Computed values

According to r2SCAN+rVV10//rev-vdW-DF2, the loss of one H atom from adsorbed CH₃CH(CH₃)NC(CH₃)NC(CH₃)CH₃ to the Cu(111) surface, leaving CH₃CH(CH₃)NC(CH₃)NC(CH₂)CH₃* and H* (remark: not checked against measurements) has a reaction energy at infinite separation of the adsorbed species of -0.32 eV.
At the r2SCAN+rVV10 level, the etch step *GeF2 + HCl(g) → *GeF2-Cl + H (on 1 O) (HCl splitting its H-Cl bond) on fluorinated rutile GeO2(110), with 5.6 terminal F and 5.6 bridging F per nm² (at a site with one Ge that starts bonded to O at 1.84, O at 1.84, O at 1.86, O at 1.86, F at 1.92 and F at 1.92 Å, 1.07 nm² cell) (remark: not checked against measurements; other bonds change too; sensitive to the slab's thickness; the product isn't quite the equation's) shows a relative energy of the product (separated reactants = 0) of 1.95 eV.